BLYP+D3 gives the indium aluminum antimonide InAl$_2$Sb$_3$ (space group P3m1, trigonal) an enthalpy of formation of -0.35 eV atom⁻¹.
DFT-PBEsol predicts that the titanium tantalum palladium silicide Ti$_2$TaPd$_3$Si$_3$ (space group Amm2, orthorhombic) ([010]–[100] shear strain: +4.5%) has a calculated energy band gap of 0.00 eV.